| compound | system | functional | remark | result |
|---|---|---|---|---|
| free pair of neutral zirconium and platinum atoms | lowest-lying state found, unrestricted orbitals | scalar-relativistic CCSD(T) | unlike r2SCAN's | net unpaired electron count at an internuclear distance of 0.35 Å 2 |
| an isolated pair of neutral Li and Hg atoms | lowest electronic state found, spin-unrestricted | scalar-relativistic LDA | unlike r2SCAN's | net unpaired electron count at an internuclear distance of 0.3 Å 1 |